Simulation summary

crystal, symmetry, system, method, remark, result
RhIrNb2, "P4/mmm, no. 123", "Ta substituting for Nb (TaNb), 1 of 16 replaced", r²SCAN+SOC, -, density of states within about 0.4 eV of the Fermi level 0.791 states/eV per atom
CsCl-type RuSi, Pm-3m, "Sb substituting for Ru, 1 in 16", r2SCAN, -, density of states within about 0.4 eV of the Fermi level 0.271 states/eV per atom
NiNa2H4, "I4/mmm, no. 139", -, HSE06, -, density of states within about 0.4 eV of the Fermi level 0.130 states/eV per atom
Al3PdHf2, "P63/mmc, no. 194", "neutral Hf monovacancy (VHf), periodic cell with 36 atoms", r2SCAN, -, density of states within about 0.4 eV of the Fermi level 0.694 states/eV per atom
Ir3La8, "R-3, no. 148", -, PBEsol, -, density of states within about 0.4 eV of the Fermi level 1.118 states/eV per atom
AlTa3C2, "P63/mmc, no. 194", "Cd substituting for Ta (CdTa) (3-fold site), 1 of 24 replaced", HSE06, -, density of states within about 0.4 eV of the Fermi level 0.178 states/eV per atom
GaCr6As, "Pm-3, no. 200", "Si substituting for Ga (SiGa), 1 of 4 replaced", TM, -, density of states within about 0.4 eV of the Fermi level 0.753 states/eV per atom
Ge3Bi2Te6, Cm, "Se substituting for Te (site 4 of 6), 1 in 18", r2SCAN, -, density of states within about 0.4 eV of the Fermi level 0.192 states/eV per atom
Al2Mn, "Fddd, no. 70", "Si substituting for Al (SiAl), 6.25% Si doping", PBEsol, -, density of states within about 0.4 eV of the Fermi level 0.545 states/eV per atom; spin polarisation near the Fermi level -62.81 %; net spin moment of the cell 6.995 μB; largest spin moment on one atom 1.205 μB
Ga16Cd2Ag18Ca9, "C2/m, no. 12", long dopant–dopant distance, OFR2, -, density of states within about 0.4 eV of the Fermi level 0.478 states/eV per atom
CuAu3La2, "Pmm2, no. 25", "neutral Cu monovacancy (VCu), periodic cell with 24 atoms", optB88-vdW, -, density of states within about 0.4 eV of the Fermi level 0.719 states/eV per atom
MoTiNb2C4, "I-4m2, no. 119", "neutral Ti on the Nb site (TiNb) (site 2 of 2), periodic cell with 32 atoms", HISS, -, density of states within about 0.4 eV of the Fermi level 0.305 states/eV per atom
BiPt6Mg, "P4/mmm, no. 123", -, BEEF-vdW, -, density of states within about 0.4 eV of the Fermi level 0.541 states/eV per atom
AlFe8Ti3, "P3m1, no. 156", "Ta substituting for Ti (TaTi) (next to 1 Al, 12 Fe and 3 Ti), 1 of 9 replaced", optPBE-vdW, doubtful, density of states within about 0.4 eV of the Fermi level 1.035 states/eV per atom; spin polarisation near the Fermi level -3.96 %; net spin moment of the cell 33.26 μB; largest spin moment on one atom 1.722 μB
Ca2Ir3NiGe4, C222, "Sn substituting for Ge (site 1 of 3), 1 in 12", MS2, -, density of states within about 0.4 eV of the Fermi level 0.544 states/eV per atom
AuZrGe2, "C2/m, no. 12", "neutral Au on the Ge site (AuGe) (next to 4 Au and 4 Zr), periodic cell with 32 atoms", HSE06, -, density of states within about 0.4 eV of the Fermi level 0.343 states/eV per atom
VNbSb4, "Cm, no. 8", "W substituting for Nb (W_Nb), 1 of 6 replaced", HSE06, -, density of states within about 0.4 eV of the Fermi level 0.223 states/eV per atom
Co3Ru3W2, "P-6m2, no. 187", "neutral W monovacancy (VW) (site 1 of 2), periodic cell with 24 atoms", HISS, -, density of states within about 0.4 eV of the Fermi level 0.433 states/eV per atom; spin polarisation near the Fermi level -9.56 %; net spin moment of the cell 17.09 μB; largest spin moment on one atom 2.017 μB
Ba5InAl5, P-6m2, "Sn substituting for Al (4-fold site), 1 in 15", r²SCAN+D3(BJ)-ATM, -, density of states within about 0.4 eV of the Fermi level 0.590 states/eV per atom
MoRuIrO6, P3m1, "neutral H interstitial, 36-atom cell", PBEsol, -, density of states within about 0.4 eV of the Fermi level 0.301 states/eV per atom; spin polarisation near the Fermi level -2.75 %; net spin moment of the cell 7.545 μB; largest spin moment on one atom 1.255 μB
InZnCaBa, "F-43m, no. 216", "Zr substituting for Ca (ZrCa), 1 of 8 replaced", r2SCAN, doubtful, density of states within about 0.4 eV of the Fermi level 0.658 states/eV per atom
ZnHf5, "P4/mmm, no. 123", "neutral Hf self-interstitial (Hf_i), periodic cell with 24 atoms", PBEsol, -, density of states within about 0.4 eV of the Fermi level 1.077 states/eV per atom
Y4AgIn, P4/mmm, "Cu substituting for Ag, 1 in 4", MS-PBEl, -, density of states within about 0.4 eV of the Fermi level 1.168 states/eV per atom
CrVO4-type PVO4, Cmcm, "Si substituting for P, 1 in 6", PBEsol, not the ground state, density of states within about 0.4 eV of the Fermi level 0.435 states/eV per atom; spin polarisation near the Fermi level 99.85 %; net spin moment of the cell 11 μB; largest spin moment on one atom 1.546 μB
Zn2Au3Pd3Ca8, "Fmm2, no. 42", -, PBEsol, -, density of states within about 0.4 eV of the Fermi level 0.497 states/eV per atom; energy of mixing from Ca4Au3Zn and Ca4Pd3Zn in the Pmm2 structure -8.938 meV/atom
RuW2B2, "P4/mbm, no. 127", "neutral B monovacancy (VB), periodic cell with 30 atoms", r2SCAN, -, density of states within about 0.4 eV of the Fermi level 0.579 states/eV per atom
Mg4YAg, Pmma, -, LDA, -, density of states within about 0.4 eV of the Fermi level 0.518 states/eV per atom
Rh5FeTi2B2, "P4/mbm, no. 127", -, HSE12, -, density of states within about 0.4 eV of the Fermi level 0.207 states/eV per atom; spin polarisation near the Fermi level -30.99 %; largest spin moment on one atom 3.538 μB
RhIrTiMg, "F-43m, no. 216", "Fe substituting for Rh (FeRh), 1 of 8 replaced", r2SCAN, doubtful, density of states within about 0.4 eV of the Fermi level 0.256 states/eV per atom
V2TiSi6, "C222, no. 21", -, HSE06, -, density of states within about 0.4 eV of the Fermi level 0.260 states/eV per atom
La6In2O, Fm-3m, -, r²SCAN+SOC, -, density of states within about 0.4 eV of the Fermi level 1.004 states/eV per atom
ZnCu6Pt, "P-6m2, no. 187", "Cd substituting for Cu (CdCu) (site 1 of 2), 1 of 18 replaced", HISS, -, density of states within about 0.4 eV of the Fermi level 0.260 states/eV per atom